Calculated properties

Task: estimate the GGA-PBEsol result for Cd2Pb3SnS6 (#156).
Answer: bulk modulus 67 GPa